Calculated properties

IrRu3Te8 (P2/m) was studied in r²SCAN, where its bulk modulus equals 114 GPa.
RuYSi (P4/nmm) was studied in r²SCAN, where its bulk modulus equals 111 GPa.
Al2PtRuLa2 (Pmc2_1) was studied in r²SCAN, where its bulk modulus equals 91 GPa.
Al3InSb4 (I-42m) was studied in r²SCAN, where its bulk modulus equals 53 GPa.
ScCu14Al (Pmm2) was studied in r²SCAN, where its bulk modulus equals 144 GPa.
GaYS2 (R-3m) was studied in r²SCAN, where its bulk modulus equals 47 GPa.
TlNaF4 (P3) was studied in r2SCAN+rVV10, where its bulk modulus equals 91 GPa.
CsSc16Te20 (P-6m2) was studied in r2SCAN+rVV10, where its bulk modulus equals 24 GPa.
Within r²SCAN, Tl2La5 (C2/c) is found to have a bulk modulus of 37 GPa.
Within PBEsol, IrTe2 (P-3m1) is found to have a bulk modulus of 67 GPa. In the lab, it shows a bulk modulus of 126 GPa.
Sn7Ge24TcTe32 (R3m) was studied in r2SCAN+rVV10, where its bulk modulus equals 36 GPa.
Within r²SCAN, BeLi2O2 (Pna2_1) is found to have a bulk modulus of 115 GPa.
Sm3Si6N11 (P4bm) was studied in r²SCAN, where its bulk modulus equals 159 GPa.
Within r2SCAN+rVV10, MnBi10Te7 (P-3m1) is found to have a bulk modulus of 37 GPa.
CoFe2 (P-3m1) was studied in r²SCAN, where its bulk modulus equals 198 GPa.
Within PBEsol, AlZnNbGe (I-4m2) is found to have a bulk modulus of 138 GPa.
LiOH·H2O (Ama2) was studied in r2SCAN+rVV10, where its bulk modulus equals 42 GPa.
W7Ti2N10 (P4/mmm) was studied in r²SCAN, where its bulk modulus equals 346 GPa.
Ir5OsRuW5 (P2/m) was studied in r²SCAN, where its bulk modulus equals 362 GPa.
Al4Ir2Mn (Immm) was studied in r²SCAN, where its bulk modulus equals 170 GPa.
Within r²SCAN, AlBe6Zn4Mg4CuTe16 (I-4) is found to have a bulk modulus of 49 GPa.
Within r2SCAN+rVV10, KRbF2 (P6_3/mmc) is found to have a bulk modulus of 35 GPa.
Within r²SCAN, Al3CuAs2Se2 (P-4m2) is found to have a bulk modulus of 74 GPa.
Within r2SCAN+rVV10, AlGa2S4 (P-3m1) is found to have a bulk modulus of 40 GPa.